{"formula": "Mg at the fcc Al Σ5 (310)[001] symmetric tilt GB", "case": "substitutional at an Al site 1.8 Å from the GB plane, one solute per 1.01 nm²", "xc": "DFT-r2SCAN", "remark": "this method missed its lab check", "ΔE_seg (bulk Al substitutional reference, negative = exothermic segregation) [eV]": -0.09}